First-principles data

HSE06 gives interstitial Mn in diamond-cubic Ge (space group Fd-3m) (at the measured lattice, charge +1, spin 2, about C3v symmetry, nucleus: Ge with 4 Ge at 2.44 to 2.45 Å, 6.32 Å from the atom with the most spin, mean of 6 alike) (remark: the isotropic part lacks core polarization) an isotropic component of the germanium-73 hyperfine tensor of 1.41 MHz and an anisotropic ⁷³Ge hyperfine coupling constant b (A∥ = a + 2b) of -0.04 MHz.